First-principles data

orthorhombic TaW (Imma) by DFT-r2SCAN → width of the photon-energy interval showing hyperbolic behaviour 0.00 eV, chroma in the L*a*b* color space 2, L* value 78, redness (a*) 1, CIELAB b* 2, minimum plasma energy over polarizations 5.73 eV
monoclinic Ni₄SiB (P2₁/m) by DFT-r2SCAN → width of the photon-energy interval showing hyperbolic behaviour 0.00 eV, chroma in the L*a*b* color space 2, L* value 78, redness (a*) 1, CIELAB b* 1, minimum plasma energy over polarizations 2.75 eV